Simulation summary

SH⁻ formation via Sn atom loss upon electron attachment to gas-phase Sn(SH) by r2SCAN-D4//ωB97X-D3(BJ) (remark: not checked against measurements; an atom's spin-orbit lowering may be too small) → thermochemical onset at 0 K 0.84 eV
gas-phase electron–CFI₂ collision process yielding the CFI⁺ fragment ion, a neutral I atom and 2 free electrons by ωB97M-V//ωB97X-D3(BJ) (remark: not checked against measurements) → thermochemical onset at 0 K 10.66 eV
gas-phase electron–SnCl₂(OH) collision process yielding the SnCl(OH)⁺ fragment ion, a neutral Cl atom and 2 free electrons by B2GP-PLYP-D3(BJ)//ωB97X-D3(BJ) (remark: not checked against measurements) → thermochemical onset at 0 K 11.47 eV
gas-phase dissociative ionization e⁻ + SiEtF2 → SiF2⁺ + C2H5 + 2 e⁻ by PBE0-D3(BJ)//ωB97X-D3(BJ) (remark: not checked against measurements) → thermochemical onset at 0 K 12.36 eV